DFT results

## Sc4Al3GaO12 [P-1]
r²SCAN results
remark: without LO-TO splitting
highest optical phonon frequency at Γ: 721 cm-1

## CsAuCdSe2 [Cmme]
r²SCAN results
remark: without LO-TO splitting
highest optical phonon frequency at Γ: 229 cm-1

## Na2BiSbSe4 [P2/m]
HSE results
remark: without LO-TO splitting
highest optical phonon frequency at Γ: 185 cm-1

## ZrTeHI [R3m]
SevenNet-0+D3(BJ) (machine-learned potential) results
remark: without LO-TO splitting
highest optical phonon frequency at Γ: 899 cm-1